Computed values

Formula  Symmetry  Case  Method  Remark  Isotropic ⁹¹Zr hyperfine coupling a [MHz]
baddeleyite (zirconium(IV) oxide)  -  Cl_O-C_O associate, charge -2, spin 1/2, on the O site with 4 Zr at a mean 2.21 Å and the O site with 3 Zr at a mean 2.09 Å, about C1 symmetry, nucleus: Zr with 7 O at 2.06 to 2.28 Å, 3.11 Å from the atom with the most spin  DD-PBE0 on HSE06 geometries  hardly checked against measurements for such a metal; much of the isotropic part may be the PAW potential's error; the isotropic part is numerically unsure by about 3 MHz; the orbital term is left out, and may be large; the isotropic part lacks core polarization  32.3
aluminium nitride  -  Zr_Al-Hf_Al associate, charge 0, spin 1, about Cs symmetry, nucleus: Zr with 5 N at 2.09 to 2.79 Å, part of the defect and with the most spin  DD-PBE0 on HSE06 geometries  hardly checked against measurements for such a metal; the ground state is unsure; much of the isotropic part may be the PAW potential's error; the isotropic part is numerically unsure by about 3 MHz; the orbital term is left out, and may be large; the isotropic part lacks core polarization  17.9
ferroelectric orthorhombic hafnium(IV) oxide  -  Zr_Hf-C_O associate, charge +1, spin 1/2, on the O site with 4 Hf at a mean 2.18 Å, about C1 symmetry, nucleus: Zr with 7 O at 1.97 to 2.80 Å and 1 C at 2.25 Å, part of the defect, 2.25 Å from the atom with the most spin  HSE06  the isotropic part is numerically unsure by about 3 MHz; the electron may be partly the host's own; the isotropic part lacks core polarization  6.58
hafnium zirconate  Pc  Sc_Hf defect, polar orthorhombic phase, Hf and Zr in alternate (001) planes, charge 0, spin 1/2, about C1 symmetry, nucleus: Zr with 7 O at 2.02 to 2.27 Å, 2.27 Å from the atom with the most spin  HSE06  a lower, rearranged state exists; the isotropic part is numerically unsure by about 3 MHz; the isotropic part lacks core polarization  8.32
ZrSiO4  I41/amd  Al on Si's site next to N on O's site, charge +3, spin 1/2, about C1 symmetry, nucleus: Zr with 8 O at 2.08 to 2.65 Å, 3.44 Å from the atom with the most spin  HSE06  the isotropic part is numerically unsure by about 3 MHz; the isotropic part lacks core polarization  -3.86